Sr2YAgS4 (space group #10) | SevenNet-l3i5 (machine-learned potential) | energy of formation -1.69 eV per atom
ZnPbHgSnS4 (space group #25) | r²SCAN | energy of formation -0.42 eV per atom
Li12BiSb3 (space group #221) | GGA-PBEsol | energy of formation -0.63 eV per atom
Ca2RhAl3 (space group R-3m) | r²SCAN | energy of formation -0.55 eV per atom
CaPt2SiGe (space group I4mm) | SevenNet-l3i5 (machine-learned potential) | energy of formation -0.84 eV per atom
PtCuAl2 (space group #225) | DFT-LDA | energy of formation -0.66 eV per atom
Mg2ScNi3 (space group #123) | HSE | energy of formation -0.29 eV per atom
TaMoRuPt (space group Pmmm) | DFT-LDA (remark: doubtful: it includes the strain energy of another functional's geometry) | energy of formation -0.36 eV per atom
MgZnSb2O7 (space group #5) | r²SCAN+D3(BJ)-ATM | energy of formation -1.72 eV per atom
KLiCdO2 (space group #156) | r²SCAN | energy of formation -1.47 eV per atom
BeZn4STe4 (space group #82) | MACE-MPA-0 (machine-learned potential) | energy of formation -0.53 eV per atom
Pt8Ga (space group #139) | GGA-PBEsol | energy of formation -0.19 eV per atom
B11 TiAu | TM | energy of formation -0.42 eV per atom
NaLiTeO4 (space group #82) | r²SCAN (remark: doubtful: two programs disagree under PBEsol) | energy of formation -1.47 eV per atom
CaAuAs (space group #187) | optPBE-vdW | energy of formation -0.85 eV per atom
Sc3PtGa2Al3 (space group #189) | GGA-PBEsol | energy of formation -0.88 eV per atom